LDA predicts that MgSbTe2Br [C2/m] has a directionally averaged hole effective mass (harmonic mean) of 0.415 m_e.